r2SCAN on r2SCAN+rVV10 geometries run on Mo(110) with half a monolayer of O adsorbed at three-fold hollows in a (2×1) pattern, N atom (bonded to 4 Mo of the surface) of adsorbed atomic N, adsorption density 0.89 nm⁻² finished: net Bader charge of the nitrogen atom in the ground state = -1.31 e, Bader charge of N with the core hole (hole charge included) = -1.21 e, change in adsorbate Bader electron population from the ground state to the core-hole state (overestimates electron transfer) = 0.90
r2SCAN on r2SCAN+rVV10 geometries run on gaseous (di-sec-butylamino)silane (SiH3(NsBu2)), N atom (bonded to 2 C and Si), single molecule in vacuum finished: net Bader charge of the nitrogen atom in the ground state = -1.54 e, Bader charge of N with the core hole (hole charge included) = -1.34 e
r2SCAN on r2SCAN+rVV10 geometries run on β-Si3N4(0001) with 6.0 NH2 and 6.0 NH per nm², surface N atom (bonded to 2 H and Si, and to In of the adsorbate; donating 2 H bonds to N; 0.1 Å below the adsorbate-free surface's top heavy atom) beside intact adsorbed InCl3, coverage 0.67 per nm² finished: net Bader charge of the nitrogen atom in the ground state = -1.63 e, Bader charge of N with the core hole (hole charge included) = -1.45 e
r2SCAN on r2SCAN+rVV10 geometries run on bare AlN(10-10), N atom (in C4H13N2Si; bonded to 2 C and Si) of reacted SiH(NMe2)3 (split into C4H13N2Si (on Al and N) and C2H6N (on Al)), coverage 1.08 per nm² (remark: other products may be lower) finished: net Bader charge of the nitrogen atom in the ground state = -1.56 e, Bader charge of N with the core hole (hole charge included) = -1.34 e, change in adsorbate Bader electron population from the ground state to the core-hole state (overestimates electron transfer) = 0.16
r2SCAN run on a-Al₂O₃ between two TiN(001) contacts (5.2 extra O/nm²), N atom (bonded to 6 Ti at 2.10 to 2.15 Å; 3.0 Å from the defect's centre; 2.2 Å into the electrode from the electrode's outer plane) at an N vacancy (4.3 Å into the electrode from the electrode's outer plane) in a stack (remark: one small model of the interface; the stack has a lower, rebuilt form) finished: ground-state net Bader charge on the nitrogen atom = -1.85 e
r2SCAN run on zinc-blende BN, point defect N_B, charge state +2 finished: Q_N (Bader, single atom at r = 0.0 Å from the defect centre) = 0.09 e, mean Bader charge per atom for 4 N atoms lying 1.5 Å from the defect center = -1.34 e, mean Bader charge per atom for 11 B atoms lying 2.6 Å from the defect center = 2.20 e
r2SCAN on r2SCAN+rVV10 geometries run on SiO₂ (amorphous, 4.1 surface OH per nm²), N atom (in C6H20AlN3; bonded to H, 2 C and Al) of reacted Al(NMe2)3 (turned into C6H20AlN3 (with H2 from the slab, on O)), adsorption density 0.69 nm⁻² (remark: one small patch, and a learned potential made the glass; the surface is metastable, as it has a lower form; other products may be lower) finished: net Bader charge of the nitrogen atom in the ground state = -1.29 e, Bader charge of N with the core hole (hole charge included) = -1.30 e, change in adsorbate Bader electron population from the ground state to the core-hole state (overestimates electron transfer) = 0.07
r2SCAN on r2SCAN+rVV10 geometries run on bare, unpassivated (110) NiAl, N atom (bonded to 2 C and Si, and to Al of the surface; one of 2 alike) of intact adsorbed SiMe2(NMe2)2, adsorption density 1.08 nm⁻² (remark: the hole is probably overscreened in this small cell) finished: Bader charge of N with the core hole (hole charge included) = -1.36 e, change in adsorbate Bader electron population from the ground state to the core-hole state (overestimates electron transfer) = 0.35
r2SCAN on r2SCAN+rVV10 geometries run on InGaZnO₄ (amorphous, 6.9 surface OH per nm²), N atom (bonded to 2 C and Zr, and to Ga of the surface) of intact adsorbed Zr(NMe2)4, adsorption density 0.86 nm⁻² (remark: one small patch, and a learned potential made the glass; the surface is metastable, as it has a lower form; at best metastable, as a reacted form is lower) finished: net Bader charge of the nitrogen atom in the ground state = -1.29 e, Bader charge of N with the core hole (hole charge included) = -1.21 e, change in adsorbate Bader electron population from the ground state to the core-hole state (overestimates electron transfer) = 0.23
r2SCAN run on Si2N2O (Cmc21), C on N's site next to a vacancy of O, charge -1, atom: N with 3 Si at 1.70 to 1.75 Å, 2.8 Å from the defect finished: net Bader charge on N in the ground state = -2.31 e, shift in the QTAIM atomic charge of N from its value in the defect-free crystal = 0.00 e
r2SCAN on r2SCAN+rVV10 geometries run on W(110) (clean surface), N atom (bonded to 3 C, and to W of the surface; one of 2 alike) of intact adsorbed 1,3-dimethylimidazol-2-ylidene, adsorption density 0.88 nm⁻² finished: net Bader charge of the nitrogen atom in the ground state = -1.23 e, Bader charge of N with the core hole (hole charge included) = -1.21 e, change in adsorbate Bader electron population from the ground state to the core-hole state (overestimates electron transfer) = 0.75
r2SCAN on r2SCAN+rVV10 geometries run on Ru(0001) (clean surface), N atom (bonded to 3 Ru of the surface) of adsorbed atomic N, adsorption density 0.99 nm⁻² finished: net Bader charge of the nitrogen atom in the ground state = -0.84 e, Bader charge of N with the core hole (hole charge included) = -0.89 e, change in adsorbate Bader electron population from the ground state to the core-hole state (overestimates electron transfer) = 1.05
r2SCAN run on wurtzite GaN (P63mc), interstitial N, charge -1 finished: Q_N (Bader, single atom at r = 0.0 Å from the defect centre) = -1.14 e, Q_N (Bader, single atom at r = 1.4 Å from the defect centre) = -1.12 e, mean Bader charge per atom for 2 Ga atoms lying 1.8 Å from the defect center = 1.62 e, Q_Ga (Bader, single atom at r = 2.3 Å from the defect centre) = 1.66 e, Q_Ga (Bader, single atom at r = 2.6 Å from the defect centre) = 1.62 e, mean Bader charge per atom for 2 N atoms lying 2.7 Å from the defect center = -1.62 e
r2SCAN run on zinc-blende GaAs (F-43m), N on As's site next to Si on Ga's site, charge -1, atom: N with 1 Si at 1.72 Å and 2 Ga at 1.96 to 1.97 Å, part of the defect finished: net Bader charge on N in the ground state = -1.73 e
r2SCAN on r2SCAN+rVV10 geometries run on bare RuAl(110), N atom (bonded to 2 C and Si) of intact adsorbed SiH(NMe2)3, coverage 1.00 per nm² (remark: at best metastable, as a reacted form is lower; the hole is probably overscreened in this small cell; a charge-transfer final state, so the main line may lie higher) finished: Bader charge of N with the core hole (hole charge included) = -1.32 e, change in adsorbate Bader electron population from the ground state to the core-hole state (overestimates electron transfer) = 0.53
r2SCAN on r2SCAN+rVV10 geometries run on Si(100)-(2×1):H with H–Si–Si–H dimers, N atom (in C4H12NSi; bonded to 2 C and Si) of the adsorbed product of the step Si-H* + SiH2(NEt2)2 → Si-SiH2(NEt2)* + HNEt2, adsorption density 0.85 nm⁻² (remark: the product may have lower forms) finished: net Bader charge of the nitrogen atom in the ground state = -1.59 e, Bader charge of N with the core hole (hole charge included) = -1.35 e, change in adsorbate Bader electron population from the ground state to the core-hole state (overestimates electron transfer) = 0.60